## intermetallic Sc$_5$ZrAl$_3$ in P6$_3$/mcm
DFT-r2SCAN results
volume per atom: 21 Å3/atom

## NaBrF2 in P63/mmc
DFT-r2SCAN results
in-plane (ab) hole effective mass: 1.9 m₀
m$_h$* along c: 14 m₀